Relaxed structures from a DFT study of interstitial Cu at the perfect basal screw dislocation in GaN (P63mc)

They can include metastable forms and reference structures, such as a clean host or a free molecule. Learned potentials proposed many of the starting structures, and made any amorphous part.

The defect in the dipole's cell (CuGa288N288, charge +1), relaxed in r2SCAN:
577
Lattice="16.6421 -15.5336 1.5917 16.5744 15.5336 -1.592 0 0 12.7345" pbc="T T T"
N 23.265 7.459 -0.745
Ga 10.376 8.054 -0.583
Ga 21.43 8.112 -0.564
N 21.412 4.916 -0.493
N 12.217 7.433 -0.452
N 21.438 10.056 -0.515
Ga 12.217 5.486 -0.416
Ga 17.722 5.523 -0.377
N 17.737 7.466 -0.435
Ga 15.895 8.095 -0.402
N 15.907 10.041 -0.377
Ga 12.228 10.653 -0.432
Ga 17.742 10.689 -0.394
N 15.894 4.865 -0.342
N 17.746 12.636 -0.305
Ga 15.91 13.268 -0.255
N 12.198 2.255 -0.207
N 17.701 2.277 -0.232
Ga 15.865 2.919 -0.2
Ga 17.697 0.331 0.009
N 15.892 -0.325 0.078
Ga 12.228 0.311 0.151
N 3.866 2.28 0.227
Ga 29.761 2.918 0.228
Ga 15.913 -2.275 0.268
N 12.24 -2.921 0.365
Ga 21.476 -2.283 0.412
N 10.423 -0.327 0.358
N 26.024 2.251 0.384
Ga 10.408 -2.269 0.512
N 10.4 -5.494 0.629
Ga 7.607 2.902 0.574
N 7.61 4.85 0.636
Ga 26.054 5.511 0.589
Ga 23.309 -4.879 0.748
N 23.285 -2.926 0.814
Ga 24.231 2.934 0.801
Ga 24.201 8.1 0.831
Ga 6.702 -4.837 0.911
N 24.211 4.869 0.859
N 27.036 -5.536 1.023
N 6.692 -2.887 0.951
Ga 9.442 5.475 0.984
N 9.434 7.425 0.993
N 20.495 7.486 1.042
Ga 20.477 5.552 1.103
Ga 13.138 8.077 1.147
Ga 20.506 10.691 1.097
Ga 4.859 -2.264 1.173
Ga 27.059 -2.299 1.195
N 9.391 2.243 1.238
N 20.438 2.299 1.225
N 13.143 4.85 1.195
N 18.649 4.887 1.216
Ga 14.972 5.503 1.241
N 14.979 7.45 1.19
Ga 18.654 8.112 1.15
N 13.15 10.025 1.163
N 18.666 10.055 1.186
Ga 14.984 10.675 1.219
N 28.889 -2.933 1.283
Ga 6.646 0.354 1.322
Ga 18.602 2.944 1.334
N 14.991 12.624 1.323
Ga 18.667 13.274 1.294
N 4.844 -0.315 1.403
N 27.15 -0.345 1.422
N 14.957 2.266 1.41
Ga 13.122 2.905 1.374
N 32.561 -0.316 1.518
Ga 1.168 0.334 1.514
Ga 28.939 0.319 1.512
Ga 20.383 0.363 1.529
N 18.614 -0.323 1.619
Ga 14.973 0.318 1.659
N 15.019 -13.258 1.756
Ga 18.687 -12.606 1.775
N 13.16 -0.329 1.756
N 28.828 2.271 1.814
N 18.697 -10.656 1.927
Ga 15.016 -10.028 1.93
N 14.999 -2.914 1.877
Ga 13.16 -2.277 1.93
Ga 18.676 -2.277 1.874
Ga 9.441 0.315 1.943
Ga 4.797 2.93 1.858
Ga 27.003 2.938 1.944
N 13.178 -10.669 1.99
Ga 20.534 -10.019 2.018
N 15.005 -8.079 1.992
Ga 18.692 -7.439 2.016
N 18.694 -5.486 1.994
Ga 15.002 -4.863 1.978
N 20.522 -2.895 2.005
N 6.591 2.244 2.041
N 20.531 -8.07 2.117
Ga 13.164 -7.447 2.051
N 13.166 -5.5 2.057
Ga 20.534 -4.858 2.081
N 9.461 -2.904 2.145
N 26.988 4.87 2.15
N 9.462 -8.078 2.207
Ga 9.471 -4.852 2.235
Ga 6.662 5.487 2.219
Ga 24.242 -7.461 2.353
N 24.255 -5.502 2.363
Ga 24.298 -2.359 2.409
N 23.171 2.368 2.449
N 23.266 7.455 2.439
N 7.632 -5.485 2.479
Ga 7.641 -2.252 2.533
N 24.516 -0.435 2.49
Ga 23.269 5.509 2.474
Ga 26.111 -4.904 2.604
N 10.385 4.841 2.612
Ga 10.375 8.052 2.6
Ga 21.431 8.11 2.621
N 26.122 -2.964 2.742
Ga 22.974 0.522 2.726
N 21.409 4.923 2.69
N 12.217 7.432 2.731
N 17.737 7.466 2.749
N 21.438 10.055 2.669
N 3.927 -2.894 2.764
N 7.69 -0.312 2.756
Ga 10.371 2.898 2.828
Ga 21.34 3.005 2.769
N 15.896 4.865 2.842
Ga 12.218 5.486 2.768
Ga 17.723 5.523 2.808
Ga 15.895 8.095 2.782
N 15.907 10.042 2.805
Ga 12.225 10.655 2.753
Ga 17.741 10.69 2.789
Ga 29.797 -2.278 2.903
N 17.745 12.636 2.878
Ga 15.909 13.268 2.928
Ga 3.911 0.346 3.046
Ga 26.264 0.369 2.983
N 12.198 2.255 2.976
N 17.706 2.277 2.954
Ga 15.868 2.918 2.985
N 2.091 -0.311 3.077
N 29.817 -0.326 3.105
Ga 31.639 0.325 3.13
N 21.346 -0.31 3.153
Ga 17.706 0.33 3.199
N 17.767 -13.253 3.346
N 15.898 -0.324 3.265
Ga 12.229 0.311 3.335
Ga 15.936 -12.614 3.362
N 3.865 2.28 3.41
Ga 29.753 2.913 3.416
N 15.936 -10.665 3.512
Ga 17.773 -10.022 3.524
N 12.24 -2.922 3.549
N 17.758 -2.905 3.477
Ga 15.915 -2.275 3.452
N 10.424 -0.327 3.542
N 26.036 2.272 3.541
N 21.463 -10.653 3.61
Ga 12.255 -10.027 3.602
N 17.768 -8.072 3.6
Ga 15.927 -7.444 3.583
N 15.928 -5.494 3.573
Ga 17.764 -4.858 3.573
Ga 21.48 -2.283 3.596
N 12.236 -8.081 3.65
Ga 21.465 -7.445 3.723
N 21.471 -5.487 3.698
Ga 12.24 -4.867 3.654
Ga 10.409 -2.269 3.696
Ga 10.397 -7.444 3.788
N 10.4 -5.496 3.814
Ga 7.607 2.902 3.757
N 7.61 4.85 3.819
Ga 26.051 5.498 3.779
N 23.301 -8.092 3.919
Ga 23.314 -4.872 3.94
N 23.309 -2.902 4.016
Ga 24.221 2.905 3.995
N 24.207 4.847 4.046
Ga 24.201 8.098 4.015
Ga 6.701 -4.837 4.095
N 6.692 -2.887 4.134
N 27.034 -5.537 4.204
Ga 9.442 5.475 4.168
N 9.435 7.426 4.178
N 20.496 7.485 4.227
Cu 24.453 -0.419 4.338
Ga 20.478 5.552 4.291
Ga 13.138 8.076 4.331
Ga 18.654 8.112 4.334
N 13.15 10.024 4.345
Ga 20.506 10.69 4.281
Ga 4.858 -2.264 4.356
Ga 27.041 -2.297 4.391
N 9.39 2.242 4.421
N 20.452 2.298 4.411
N 13.143 4.849 4.378
N 18.652 4.884 4.4
Ga 14.972 5.502 4.425
N 14.979 7.449 4.373
N 18.667 10.055 4.369
Ga 14.984 10.674 4.403
N 28.874 -2.927 4.469
Ga 6.646 0.354 4.506
Ga 18.611 2.94 4.52
N 14.992 12.622 4.505
Ga 18.667 13.274 4.476
N 4.844 -0.315 4.586
N 27.062 -0.334 4.642
N 14.958 2.265 4.593
Ga 13.123 2.905 4.557
N 32.559 -0.317 4.698
Ga 1.166 0.333 4.696
Ga 28.892 0.31 4.72
Ga 20.423 0.362 4.722
N 18.641 -0.318 4.807
Ga 14.975 0.318 4.843
N 15.012 -13.259 4.941
N 13.161 -0.329 4.94
Ga 18.685 -12.607 4.958
N 28.819 2.262 5.001
Ga 4.797 2.93 5.041
N 18.696 -10.657 5.11
Ga 15.013 -10.03 5.115
N 14.999 -2.914 5.06
Ga 13.161 -2.277 5.114
Ga 18.68 -2.274 5.059
Ga 9.441 0.315 5.127
Ga 26.99 2.903 5.15
N 13.174 -10.673 5.175
Ga 20.533 -10.021 5.2
N 15.004 -8.081 5.175
Ga 13.164 -7.448 5.236
Ga 18.691 -7.44 5.199
N 13.166 -5.501 5.241
N 18.694 -5.486 5.177
Ga 15.002 -4.863 5.162
N 20.526 -2.893 5.189
N 6.591 2.243 5.224
N 20.53 -8.073 5.297
Ga 20.534 -4.859 5.267
N 9.461 -2.905 5.329
N 26.982 4.849 5.338
N 9.46 -8.087 5.392
Ga 9.471 -4.852 5.418
Ga 6.662 5.484 5.403
Ga 24.24 -7.464 5.538
N 24.252 -5.502 5.555
N 23.267 7.453 5.622
N 7.633 -5.487 5.662
Ga 7.641 -2.252 5.716
N 23.183 2.34 5.679
Ga 23.27 5.507 5.658
Ga 26.118 -4.924 5.797
Ga 24.299 -2.442 5.769
N 10.386 4.84 5.795
Ga 10.377 8.048 5.789
Ga 21.431 8.11 5.805
N 3.927 -2.895 5.947
N 7.69 -0.312 5.939
N 21.413 4.916 5.874
N 12.219 7.43 5.915
N 17.738 7.465 5.932
N 21.438 10.054 5.853
Ga 12.228 10.65 5.94
N 26.14 -2.988 5.95
Ga 10.371 2.897 6.011
Ga 21.353 2.995 5.96
N 15.896 4.864 6.025
Ga 12.218 5.484 5.951
Ga 17.724 5.521 5.991
Ga 15.895 8.094 5.965
N 15.907 10.04 5.988
Ga 17.742 10.689 5.973
Ga 29.798 -2.28 6.089
N 24.5 -0.527 6.147
Ga 23.013 0.512 6.14
N 17.708 2.276 6.137
N 17.746 12.636 6.061
Ga 15.91 13.268 6.111
Ga 3.91 0.345 6.228
N 12.199 2.254 6.159
Ga 15.87 2.917 6.168
N 2.091 -0.312 6.259
N 29.82 -0.329 6.284
Ga 31.639 0.324 6.308
N 15.903 -0.323 6.447
N 21.359 -0.318 6.379
Ga 17.712 0.33 6.381
Ga 26.189 0.313 6.384
N 17.765 -13.254 6.529
Ga 15.934 -12.615 6.545
Ga 12.229 0.311 6.518
Ga 15.916 -2.275 6.635
N 3.865 2.279 6.593
Ga 29.752 2.912 6.6
N 15.936 -10.666 6.695
Ga 17.772 -10.023 6.707
N 12.24 -2.922 6.732
N 17.758 -2.905 6.659
N 10.424 -0.327 6.725
N 21.461 -10.654 6.794
Ga 12.248 -10.035 6.786
N 12.234 -8.086 6.834
N 17.768 -8.073 6.784
Ga 15.926 -7.445 6.767
N 15.928 -5.495 6.757
Ga 12.239 -4.867 6.837
Ga 17.764 -4.859 6.757
Ga 21.467 -2.294 6.794
N 26.029 2.256 6.759
Ga 21.458 -7.455 6.908
N 21.456 -5.502 6.884
Ga 10.409 -2.269 6.879
Ga 7.607 2.9 6.941
Ga 10.396 -7.446 6.971
N 10.4 -5.498 6.997
N 7.61 4.848 7.003
Ga 26.056 5.499 6.965
N 23.299 -8.095 7.104
Ga 23.297 -4.91 7.149
Ga 24.231 2.928 7.202
N 24.21 4.863 7.234
Ga 24.202 8.097 7.198
Ga 6.702 -4.838 7.278
N 23.255 -2.965 7.257
N 6.692 -2.888 7.318
N 27.038 -5.544 7.397
Ga 9.443 5.47 7.353
N 9.437 7.417 7.364
N 20.496 7.482 7.41
Ga 4.859 -2.264 7.54
Ga 20.48 5.548 7.475
Ga 13.139 8.074 7.515
Ga 18.655 8.11 7.517
N 13.153 10.02 7.531
Ga 20.506 10.69 7.464
Ga 27.061 -2.297 7.598
N 9.391 2.241 7.604
N 20.447 2.294 7.597
N 13.143 4.849 7.562
N 18.652 4.883 7.584
Ga 14.973 5.501 7.608
N 14.981 7.448 7.557
N 18.667 10.054 7.552
Ga 14.986 10.673 7.587
N 28.891 -2.938 7.657
Ga 6.646 0.353 7.689
Ga 13.122 2.904 7.74
Ga 18.61 2.94 7.704
N 14.999 12.62 7.69
Ga 18.668 13.274 7.66
N 4.844 -0.316 7.769
N 14.958 2.265 7.776
N 27.149 -0.357 7.876
N 32.561 -0.317 7.879
Ga 1.168 0.333 7.878
Ga 28.927 0.313 7.916
Ga 20.411 0.359 7.93
N 18.632 -0.32 7.997
Ga 14.976 0.317 8.024
N 15.011 -13.26 8.124
Ga 18.685 -12.608 8.141
N 13.161 -0.329 8.122
N 14.999 -2.914 8.243
Ga 18.672 -2.275 8.246
N 28.829 2.267 8.19
Ga 4.797 2.928 8.224
N 18.695 -10.658 8.294
Ga 15.012 -10.031 8.298
Ga 15.001 -4.864 8.345
Ga 13.161 -2.277 8.296
Ga 9.44 0.314 8.31
N 13.173 -10.674 8.357
Ga 20.532 -10.023 8.386
N 15.003 -8.081 8.359
Ga 13.163 -7.45 8.419
Ga 18.69 -7.44 8.384
N 13.165 -5.502 8.424
N 18.69 -5.488 8.362
N 20.511 -2.895 8.382
N 6.591 2.242 8.408
Ga 26.996 2.9 8.35
N 20.528 -8.075 8.486
Ga 20.528 -4.859 8.455
N 9.461 -2.905 8.512
N 26.985 4.849 8.525
N 9.463 -8.087 8.576
Ga 9.471 -4.853 8.601
Ga 6.661 5.481 8.588
Ga 24.243 -7.474 8.727
N 24.257 -5.524 8.742
N 7.633 -5.488 8.845
N 23.178 2.331 8.845
Ga 23.268 5.512 8.844
N 23.266 7.457 8.806
Ga 7.641 -2.252 8.9
Ga 24.304 -2.312 8.87
Ga 26.108 -4.91 8.979
N 24.521 -0.467 9.003
N 10.386 4.838 8.98
Ga 10.376 8.051 8.971
Ga 21.43 8.111 8.988
N 21.438 10.055 9.036
N 26.125 -2.98 9.129
N 3.928 -2.895 9.131
N 7.69 -0.312 9.123
Ga 21.357 2.987 9.143
N 21.413 4.912 9.058
Ga 12.218 5.485 9.135
N 12.218 7.43 9.099
N 17.738 7.465 9.115
Ga 15.896 8.093 9.149
Ga 12.227 10.652 9.121
Ga 10.371 2.896 9.195
N 15.895 4.864 9.209
Ga 17.723 5.521 9.174
N 15.909 10.039 9.173
Ga 17.743 10.688 9.157
N 17.75 12.635 9.245
Ga 29.807 -2.28 9.275
Ga 23.062 0.477 9.266
N 12.198 2.254 9.343
N 17.704 2.277 9.321
Ga 15.915 13.267 9.295
N 2.093 -0.312 9.441
Ga 3.912 0.345 9.412
Ga 15.868 2.917 9.351
N 29.845 -0.332 9.478
Ga 26.143 0.283 9.504
Ga 31.653 0.325 9.497
N 15.897 -0.324 9.632
N 21.376 -0.309 9.563
Ga 17.705 0.331 9.567
N 17.766 -13.254 9.712
Ga 15.935 -12.615 9.727
Ga 12.228 0.311 9.701
N 17.752 -2.906 9.846
Ga 15.912 -2.275 9.82
N 3.866 2.279 9.777
Ga 29.759 2.914 9.786
N 15.935 -10.665 9.877
Ga 17.772 -10.023 9.89
N 15.926 -5.495 9.941
Ga 17.761 -4.859 9.941
N 12.24 -2.922 9.915
N 10.423 -0.327 9.908
N 26.024 2.248 9.942
N 21.461 -10.656 9.978
Ga 12.25 -10.036 9.971
N 12.235 -8.086 10.018
N 17.767 -8.073 9.968
Ga 15.926 -7.445 9.95
Ga 12.239 -4.867 10.02
Ga 21.48 -2.287 9.97
Ga 21.464 -7.448 10.091
N 21.468 -5.492 10.065
Ga 10.409 -2.269 10.062
Ga 7.607 2.9 10.125
Ga 26.054 5.5 10.147
Ga 10.397 -7.445 10.155
N 10.4 -5.497 10.181
N 7.611 4.848 10.187
N 23.298 -8.101 10.29
Ga 23.311 -4.873 10.311
N 23.285 -2.925 10.393
Ga 24.228 2.921 10.369
N 24.209 4.861 10.414
Ga 24.202 8.1 10.382
Ga 6.702 -4.838 10.462
N 6.692 -2.888 10.501
Ga 9.443 5.473 10.536
N 9.436 7.421 10.546
N 27.037 -5.541 10.576
N 20.496 7.483 10.593
Ga 20.506 10.691 10.648
Ga 4.859 -2.264 10.724
N 13.142 4.849 10.746
Ga 20.479 5.548 10.656
N 14.98 7.449 10.74
Ga 13.139 8.076 10.698
Ga 18.655 8.111 10.701
N 13.153 10.022 10.713
N 18.667 10.054 10.737
N 28.888 -2.935 10.838
Ga 27.055 -2.294 10.763
N 9.391 2.241 10.789
N 20.443 2.297 10.779
N 18.65 4.885 10.767
Ga 14.972 5.502 10.791
Ga 14.986 10.673 10.769
Ga 18.668 13.274 10.845
Ga 6.645 0.354 10.873
Ga 13.121 2.905 10.924
Ga 18.608 2.941 10.887
N 14.999 12.621 10.872
N 27.131 -0.351 11.023
N 4.843 -0.316 10.953
N 14.955 2.265 10.96
N 32.573 -0.318 11.065
Ga 1.175 0.334 11.062
Ga 28.916 0.313 11.082
Ga 20.413 0.362 11.1
N 18.632 -0.319 11.178
Ga 14.97 0.318 11.207
N 15.018 -13.258 11.309
Ga 18.686 -12.607 11.324
N 13.157 -0.329 11.306
N 14.997 -2.915 11.428
Ga 18.676 -2.275 11.427
N 28.829 2.267 11.371
Ga 4.797 2.93 11.408
N 13.177 -10.671 11.542
N 18.696 -10.657 11.477
Ga 15.014 -10.03 11.482
N 15.004 -8.08 11.543
N 18.693 -5.487 11.544
Ga 15 -4.864 11.529
Ga 13.159 -2.277 11.48
Ga 9.441 0.314 11.494
Ga 26.994 2.901 11.52
Ga 20.533 -10.02 11.568
Ga 13.163 -7.45 11.602
Ga 18.692 -7.44 11.566
N 13.165 -5.502 11.608
Ga 20.533 -4.857 11.633
N 20.517 -2.893 11.559
N 6.591 2.243 11.592
N 20.53 -8.072 11.667
N 9.461 -2.904 11.696
N 26.986 4.851 11.707
N 9.462 -8.085 11.76
Ga 9.471 -4.851 11.785
Ga 6.662 5.486 11.771
Ga 24.242 -7.466 11.904
N 24.256 -5.513 11.914
N 7.633 -5.485 12.029
Ga 24.301 -2.311 12.009
N 23.175 2.343 12.02
Ga 23.267 5.514 12.023
Ga 7.641 -2.252 12.083
Ga 26.108 -4.904 12.157
N 24.513 -0.462 12.156
N 10.386 4.84 12.163
N 26.123 -2.973 12.305
N 3.928 -2.894 12.315
N 7.69 -0.312 12.306
Ga 21.352 2.992 12.323
Ga 23.05 0.486 12.388
Ga 10.371 2.897 12.379
Ga 29.807 -2.28 12.451
N 2.093 -0.311 12.629
N 29.847 -0.33 12.646
Ga 3.912 0.346 12.597
Ga 26.146 0.291 12.631
N 21.375 -0.304 12.741
Ga 31.656 0.326 12.674
N 17.77 -13.253 12.896
Ga 15.94 -12.613 12.911
N 17.754 -2.907 13.027
N 15.938 -10.664 13.062
Ga 17.774 -10.022 13.074
Ga 15.927 -7.444 13.134
N 15.927 -5.494 13.124
Ga 17.764 -4.86 13.123
N 21.462 -10.653 13.162
Ga 12.25 -10.033 13.153
N 12.235 -8.084 13.201
N 17.768 -8.072 13.152
N 21.467 -5.493 13.247
Ga 12.24 -4.866 13.204
Ga 10.398 -7.442 13.337
Ga 21.463 -7.448 13.273
N 23.3 -8.094 13.471
